Simulation summary

Compound  Case  Method  Remark  Result
bare Al(111)  ordered monolayer of the thiol C2H6S (R-SH → RS* + ½ H2, R = ethyl), 3.63 molecules per nm², 1 per cell  rev-vdW-DF2  -  ⟨N_bonds⟩ (molecule–surface) 2 per molecule; average distance from the adsorbate's S to the surface Al atoms it is bonded to 2.45 Å
clean Rh(111) single-crystal surface  ordered monolayer of the alkyne C8H6 (R-C≡CH → RCC* + ½ H2, R = phenyl), molecular coverage 4.6 nm⁻², 2 per periodic cell  rev-vdW-DF2  -  ⟨N_bonds⟩ (molecule–surface) 6 per molecule; average distance from the adsorbate's C to the surface Rh atoms it is bonded to 2.15 Å
clean Ta(110) single-crystal surface  ordered monolayer of the carboxylic acid C19H38O2 (R-COOH → RCOO* + ½ H2, R = octadecyl), molecular coverage 3.72 nm⁻², 2 per periodic cell  rev-vdW-DF2  a carboxylate has bent over, and binds through its carbon too  ⟨N_bonds⟩ (molecule–surface) 8 per molecule
clean Cu(100) single-crystal surface  ordered monolayer of the sulfonic acid C6H6O3S (R-SO3H → RSO3* + ½ H2, R = phenyl), molecular coverage 5.26 nm⁻², 2 per periodic cell  rev-vdW-DF2  -  ⟨N_bonds⟩ (molecule–surface) 3 per molecule; average distance from the adsorbate's O to the surface Cu atoms it is bonded to 2.09 Å
clean (100) facet of MgO  ordered monolayer of the amine C6H7N (R-NH2 → RNH2*, R = phenyl), molecular coverage 3.79 nm⁻², 2 per periodic cell  rev-vdW-DF2  -  ⟨N_bonds⟩ (molecule–surface) 1 per molecule; average distance from the adsorbate's N to the surface Mg atoms it is bonded to 2.36 Å
hydroxylated monoclinic ZrO2(-111), with 4.5 bridging OH per nm²  ordered monolayer of the silanetriol C6H8O3Si (O-H* + R-Si(OH)3 → O-Si(OH)2R* + H2O, R = phenyl), 4.51 molecules per nm², 2 per cell  rev-vdW-DF2  the silanes aren't cross-linked; includes a rearrangement of the surface  ⟨N_bonds⟩ (molecule–surface) 2 per molecule; average distance from the adsorbate's Si to the surface O atoms it is bonded to 1.64 Å; average distance from the adsorbate's O to the surface Zr atoms it is bonded to 2.47 Å
clean hexagonal La2O3(0001)  ordered monolayer of the phosphonic acid C6H7O3P (R-PO(OH)2 → RPO3H* + H*, R = phenyl, H* on a surface anion), molecular coverage 4.99 nm⁻², 2 per periodic cell  rev-vdW-DF2  protons moved, so the layer isn't quite the equation's product; includes a rearrangement of the surface  ⟨N_bonds⟩ (molecule–surface) 4.5 per molecule; average distance from the adsorbate's O to the surface La atoms it is bonded to 2.60 Å
bare RuAl(110)  ordered monolayer of the carboxylic acid C7H6O2 (R-COOH → RCOO* + ½ H2, R = phenyl), 3.99 molecules per nm², 2 per cell  rev-vdW-DF2  r2SCAN+rVV10's magnetism here may be an artefact  ⟨N_bonds⟩ (molecule–surface) 2.5 per molecule; average distance from the adsorbate's O to the surface Ru atoms it is bonded to 2.23 Å; molecule–substrate bond length d(O–Al) 1.93 Å